DFT results

* BaZrO3 (perovskite, 8 f.u. cell, 1 Na in place of Ba, 1 F in place of O), lowest-energy arrangement found, fully relaxed cell, space group Amm2, pseudocubic a ≤ b ≤ c: LDA (remark: not checked against measurements; its symmetry isn't settled; includes local shifts around the defects) average polar shift of Zr in the a direction 0.002 Å, mean Zr polar displacement ⟨ub⟩ 0.002 Å, average polar displacement of Zr along c 0.000 Å, ionic polarisation (point-charge model, formal valences) 0.3 μC/cm2
* amorphous indium zinc oxide with an atomic In:Zn ratio of 1:3, O atom (bonded to 2 In and 2 Zn; 3.86 Å from the defect) at an O vacancy (charge +2; the missing O was bonded to 1 In and 3 Zn; nearest metals Zn at 2.1 Å, Zn at 2.1 Å, In at 2.5 Å, Zn at 2.8 Å and In at 3.3 Å): r2SCAN (remark: not checked against measurements; a learned potential made the glass; without the cell's charged background, about 0.2 eV higher per unit of positive charge; with the core hole its sign may differ) O 1s BE shift (initial state only) vs. mean O BE of the defect-free film 0.05 eV, O 1s BE shift (initial state only, same atom, defective minus pristine) -0.05 eV
* reaction Al(CH3CH(CH2)CH3)(dmap)* → Al(dmap)* + CH3CH(CH2)CH3* on Al-terminated Ni2Al3(10-11), dmap: 1-dimethylamino-2-propoxide: r2SCAN+rVV10//rev-vdW-DF2 (remark: this method puts whole depositions too far uphill) surface reaction energy ΔE, each adsorbate in its own cell -0.01 eV
* amorphous In-Ga oxide (In:Ga = 1:5), O atom (bonded to 2 In and 2 Ga; 2.47 Å from the defect) at interstitial H (charge -1; as H on metal; nearest metals Ga at 1.7 Å, In at 1.8 Å, Ga at 2.3 Å, In at 2.8 Å and Ga at 3.6 Å): r2SCAN (remark: not checked against measurements; a learned potential made the glass; usually not the lowest form at this charge; without the cell's charged background, about 0.2 eV higher per unit of positive charge; with the core hole its sign may differ) O 1s BE shift (initial state only) vs. mean O BE of the defect-free film -0.02 eV, O 1s BE shift (initial state only, same atom, defective minus pristine) -0.05 eV